Compound, System, Method, Remark, Result
CHCC(ads) on Al₃Ti(110) with Al termination, -, r²SCAN+rVV10//rev-vdW-DF2, the same calculation in rev-vdW-DF2 missed its lab check, formation energy ΔEf with respect to gaseous CH₄ and H₂ 4.56 eV
amorphous-phase InGaZnO₄, "O atom (neighbours Ga at 1.87 Å (which has 4 O), Ga at 1.92 Å (5 O), In at 2.09 Å (5 O); 2.91 Å from the defect) at an O vacancy (charge 0; the missing O was bonded to 2 In and 1 Ga; nearest metals In at 1.4 Å, Ga at 1.7 Å, In at 2.2 Å, Ga at 3.7 Å and Ga at 3.7 Å)", LAK on r²SCAN geometries, such values missed their lab check; a learned potential made the glass, NQCC C_Q for ¹⁷O 4.09 MHz; asymmetry parameter of the nuclear quadrupole interaction 0.22
gaseous HfCp(NMe2)2⁻, "singlet, anion of: (cyclopentadienyl)bis(dimethylamido)hafnium", ωB97X-D3(BJ), more diffuse functions might bind the anion more; the ion is at best metastable, zero-point vibrational energy 6.650 eV
pristine Mo(110), "surface Mo atom (bonded to H and 10 Mo; level with the adsorbate-free surface's top heavy atom; one of 2 alike) beside reacted H2O (split into OH (on Mo) and H (on Mo)), at a coverage of 0.89/nm²", r²SCAN on r²SCAN+rVV10 geometries, other products may be lower, Bader atomic charge q(Mo) in the electronic ground state 0.09 e; Bader charge of Mo with the core hole (hole charge included) -0.34 e; full span of initial-state Mo 3d5/2 XPS shifts within the set of like atoms (highest − lowest) 0.08 eV